Computed values

compound, space group, method, result
orthorhombic KTe3YZn, Cmcm, r2SCAN+rVV10, average Bader volume per K atom 22.4 Å³; average Bader volume per Y atom 16.2 Å³; average Bader volume per Zn atom 16.3 Å³; average Bader volume per Te atom 46.5 Å³
hexagonal BiC2GaTi4, P-6m2, r²SCAN, Im ε_inter at ħω = 0.5 eV 68; Im ε_inter at ħω = 0.75 eV 46; Im ε_inter at ħω = 1 eV 32; Im ε_inter at ħω = 1.25 eV 25; Im ε_inter at ħω = 1.5 eV 23; Im ε_inter at ħω = 2 eV 18
monoclinic PZnZr2, P21/m, r²SCAN, cell volume per atom 17.6 A^3/atom
trigonal AtFrO6Pd, P312, r²SCAN, energy above the convex hull 94 meV/atom; calculated density 6.18 g cm⁻³; heat of formation with spin-orbit effects included -0.501 eV/atom
trigonal BrCl7Pu3, P3m1, HSE06, calculated E_gap 0.14 eV
rhombohedral CuPd2Sc4, R-3m, r²SCAN, Im ε_inter at ħω = 0.5 eV 102; Im ε_inter at ħω = 0.75 eV 55; Im ε_inter at ħω = 1 eV 30; Im ε_inter at ħω = 1.25 eV 20; Im ε_inter at ħω = 1.5 eV 12; Im ε_inter at ħω = 2 eV 8.9
triclinic C18H24F12N8NiP2, P-1, r2SCAN+rVV10, occupation n_3d per Ni atom 8.7; VBM-referenced center of mass of the occupied Ni 3d partial DOS -1.03 eV; occupation n_2p per C atom 2.8; VBM-referenced center of mass of the occupied C 2p partial DOS -5.77 eV; occupation n_3p per P atom 0.8; VBM-referenced center of mass of the occupied P 3p partial DOS -8.72 eV
Cu2ZnTeO6, C2/c, r²SCAN, net spin moment 0.00 Bohr magnetons per atom
AcCl3, P63/m, r2SCAN+rVV10, ⟨q_Bader⟩(Ac) 2.27 e; ⟨q_Bader⟩(Cl) -0.76 e
tetragonal ytterbium nickel borocarbide, I4/mmm, r²SCAN, principal component of the electric field gradient at the nickel site 2.54 ×10²¹ V/m²; Ni quadrupolar asymmetry parameter η_Q 0.00; abs(C_Q) for Ni 9.97 MHz; highest nuclear quadrupole resonance frequency of nickel 4.98 MHz; principal component of the electric field gradient at the boron site -1.33 ×10²¹ V/m²; B quadrupolar asymmetry parameter η_Q 0.00
rhombohedral CsO12Sb3Zn4, R3, r²SCAN, energy separation between the two highest valence bands 0.00 eV
tetragonal Cu6O8Ta, I422, r²SCAN, enthalpy of formation -1.16 eV/atom